Calculated properties

Task: estimate the rev-vdW-DF2 result for N<sub>2</sub> on (CH<sub>3</sub>)<sub>3</sub>CN-precovered Mo(110) (2.9 (CH<sub>3</sub>)<sub>3</sub>CN/nm²) (1.75 nm² surface supercell).
Answer: minimum bond length from adsorbed-species nitrogen to surface molybdenum 2.03 Å and intra-adsorbate N–N bond length 1.32 Å